Computed values

Calculations on delta-tungsten mononitride with DFT-PBE (remark: doubtful: it includes the strain energy of another functional's geometry) yield an energy per atom referenced to the NiAs-type structure of 98.81 meV atom⁻¹. With PET-MAD-S 1.6 (machine-learned potential), we obtain for SC16 gallium arsenide (Pa-3, #205) an energy per atom referenced to the NiAs-type structure of -283.6 meV atom⁻¹. Calculations on hexagonal zirconium nitride (P63/mmc, #194) (starting from the wurtzite structure) with DFT-PBE (remark: doubtful: it includes the strain energy of another functional's geometry) yield an energy per atom referenced to the NiAs-type structure of -196.1 meV atom⁻¹.